Calculated properties

| crystal | symmetry | case | method | remark | result |
|---|---|---|---|---|---|
| copper dialuminide (CuAl2) | No. 140 | C atoms randomly occupying interstitial sites, 2.9 per 100 lattice sites | DFT-PBEsol | - | typical d_NN(C–C) 5.36 angstrom; typical distance d(C–Cu) to the closest Cu atom 2.91 angstrom; typical distance d(C–Al) to the closest Al atom 1.95 angstrom; typical d_NN(Cu–Cu) 2.42 angstrom; typical distance d(Cu–Al) to the closest Al atom 2.53 angstrom; typical d_NN(Al–Al) 2.71 angstrom |
| tantalum mononitride (TaN) | No. 187 | carbon atoms randomly occupying nitrogen lattice sites, 5.9 per 100 lattice sites, or 12% of the N sites | DFT-PBEsol | - | typical d_NN(C–C) 2.95 angstrom; typical distance d(C–N) to the closest N atom 2.87 angstrom; typical distance d(C–Ta) to the closest Ta atom 2.21 angstrom; typical d_NN(N–N) 2.86 angstrom; typical distance d(N–Ta) to the closest Ta atom 2.21 angstrom; typical d_NN(Ta–Ta) 2.86 angstrom |
| Ir80C20 (amorphous) | - | melt-quenched | DFT-PBEsol | some light atoms bonded to each other; not fully relaxed; a learned potential made the glass | C-to-closest-C separation (typ.) 2.94 angstrom; typical interatomic distance from carbon to the closest iridium 1.98 angstrom; Ir-to-closest-Ir separation (typ.) 2.60 angstrom |
| NiSi | Pnma | randomly placed C atoms on Si sites, 3.1 per 100 lattice sites, or 6% of the Si sites | DFT-PBEsol | - | typical d_NN(C–C) 4.64 angstrom; typical distance d(C–Si) to the closest Si atom 2.78 angstrom; typical distance d(C–Ni) to the closest Ni atom 1.94 angstrom; typical d_NN(Si–Si) 2.62 angstrom; typical distance d(Si–Ni) to the closest Ni atom 2.27 angstrom; typical d_NN(Ni–Ni) 2.62 angstrom |